DFT results

r2SCAN predicts that CoO2Pt delafossite (at 10 GPa) has a volume per atom of 9.9 Å^3/atom.